Simulation summary

[HSE06] c-elemental silicon, substitutional Sb adjacent to substitutional As, total magnetic moment 1 μB for q = +1 and 0 μB for q = 0 (remark: it has rearranged away from the named sites; the pair isn't bound at some charges): ΔQ (+1/0) = 9.32 amu^½ Å, maximum ionic displacement between the +1 and 0 charge states = 0.94 angstrom
[DD-r²SCAN] low quartz (silicon(IV) oxide), O vacancy adjacent to C at the Si position, spin magnetic moments of 0 and 1 μB in charge states 0 and -1, respectively, metastable in charge state 0 (remark: it has rearranged away from the named sites): ΔQ (0/-1) = 2.89 amu^½ Å, maximum ionic displacement between the 0 and -1 charge states = 0.29 angstrom
[r2SCAN] monoclinic hafnium(IV) oxide in P2₁/c, Ti at the Hf position adjacent to F at the O position, O site with Hf coordination number 3 and average bond distance 2.08 Å, supercell moment 1 μB for charge 0, 2 μB for charge -1: ΔQ (0/-1) = 1.41 amu^½ Å, maximum ionic displacement between the 0 and -1 charge states = 0.11 angstrom
[HISS] 4H-carborundum, Y at the Si position, quasi-cubic Si site, spin moment 1 μB in charge state 0 and 0 μB in charge state -1: ΔQ (0/-1) = 1.57 amu^½ Å, maximum ionic displacement between the 0 and -1 charge states = 0.14 angstrom
[r2SCAN] β-gallium sesquioxide in C2/m, Ga vacancy adjacent to Hf at the Ga position, Ga sites with 4 O ligands, mean bond length 1.84 Å, and 4 O ligands, mean bond length 1.84 Å, net spin moment 2 μB when the charge is 0 and 1 μB when it is -1 (remark: it has rearranged away from the named sites; one charge is never the lowest (negative U)): ΔQ (0/-1) = 2.60 amu^½ Å, maximum ionic displacement between the 0 and -1 charge states = 0.20 angstrom
[DD-r²SCAN] bixbyite In2O3 in Ia-3, Ga on In's site next to a vacancy of In, on the In site with 6 O neighbours at a mean 2.19 Å and the In site with 6 O neighbours at a mean 2.19 Å, net spin 1 μB at charge -2 and 0 μB at charge -3, in a metastable form at charge -3 (remark: one charge is never the lowest (negative U)): ΔQ (-2/-3) = 3.54 amu^½ Å, maximum ionic displacement between the -2 and -3 charge states = 0.22 angstrom
[HSE06] HfZrO4 in Pc, vacancy of O next to interstitial H, on the O site with 2 Hf + 2 Zr neighbours at a mean 2.19 Å, net spin 1 μB at charge 0 and 0 μB at charge -1, in a metastable form at charge 0 (remark: one charge is never the lowest (negative U)): ΔQ (0/-1) = 2.62 amu^½ Å, maximum ionic displacement between the 0 and -1 charge states = 0.74 angstrom
[DD-r²SCAN] baddeleyite (zirconium(IV) oxide), N interstitial, spin magnetic moments of 1 and 0 μB in charge states +4 and +3, respectively, metastable in charge state +3 (remark: one charge is never the lowest (negative U)): ΔQ (+4/+3) = 2.17 amu^½ Å, maximum ionic displacement between the +4 and +3 charge states = 0.26 angstrom